Calculated properties

At the r2SCAN level, the (100) surface of double perovskite Ba2ScNbO6 [Fm-3m] shows a surface energy σ of 1.18 J/m^2.
At the r2SCAN level, the (112̄0) face of Al₂Fe₁₅Nd₂ [R3̄m] shows a surface energy σ of 1.81 J/m^2.
According to r²SCAN+rVV10, the (130) face of I₂SeTl₄ [Pbam] has a surface energy σ of 0.25 J/m^2.
At the PBEsol level, the (0001) surface of MgTi4Co5 [R-3m] shows a surface energy σ of 1.77 J/m^2.
According to r2SCAN, the (101̄4) face of Sn₃Sr₂Zn [P6₃/mmc] has a surface energy σ of 0.66 J/m^2.
At the r2SCAN level, the (101) face of Mg₄RbSn₃ [P4/mmm] shows a surface energy σ of 0.51 J/m^2.
According to r2SCAN, the (311̄) face of Fe₂Ge₄Ho₃ [C2/m] has a surface energy σ of 1.10 J/m^2.
According to r2SCAN, the (210) surface of BiIrS [P213] has a surface energy σ of 0.99 J/m^2.
According to r2SCAN, the (110) surface of MgS [F-43m] has a surface energy σ of 0.67 J/m^2.
According to r²SCAN+U+rVV10, the (100) face of O₆SnTi₂ [P4₂/mnm] has a surface energy σ of 1.33 J/m^2.
At the r2SCAN level, the (114) surface of Al2TeS2 [I41md] (remark: may be polar) shows a surface energy σ of 0.70 J/m^2.
According to r2SCAN, the (110) face of HgSe₄SiTl₂ [I4̄2m] (remark: may be polar) has a surface energy σ of 0.49 J/m^2.
According to r2SCAN, the (011̄2) face of B₂CaO₆Sn [R3̄] has a surface energy σ of 0.94 J/m^2.
According to r²SCAN+U, the (100) surface of beta-BiFeO3 [Pnma] has a surface energy σ of 0.84 J/m^2.
At the r2SCAN level, the (011̄1) face of Fe₄GaMn [P3̄m1] shows a surface energy σ of 2.20 J/m^2.
At the r2SCAN level, the (213̄0) face of ε-tantalum(III) nitride [P6̄2m] shows a surface energy σ of 3.07 J/m^2.
At the LDA level, the (202̄1) face of AlBiMg₁₄ [P6̄m2] shows a surface energy σ of 0.69 J/m^2.
According to r2SCAN, the (130) face of clinopyroxene magnesium metagermanate has a surface energy σ of 1.13 J/m^2.
According to r2SCAN, the (103) face of Al₄FeMn₃ [P4/mmm] has a surface energy σ of 1.71 J/m^2.
At the r2SCAN level, the (10-14) surface of NaIrS2 [R-3m] shows a surface energy σ of 0.71 J/m^2.
According to r²SCAN+rVV10, the (131) face of Ga₂S₆SiSn [Fdd2] has a surface energy σ of 0.45 J/m^2.
At the r2SCAN level, the (100) face of HfO₄W [Cmmm] shows a surface energy σ of 1.44 J/m^2.
According to r2SCAN, the (101) surface of FeSb2 [Pnnm] has a surface energy σ of 0.75 J/m^2.
At the r2SCAN level, the (101) face of Al₂CTe [I4̄2d] shows a surface energy σ of 1.00 J/m^2.